Computed values

Formula, Space group, Case, Theory, Substitutional energy [eV]
In4NP3, "Amm2, orthorhombic", "substitutional silicon on the indium site (next to 4 P), 1 in every 16 substituted", PBEsol, -1.01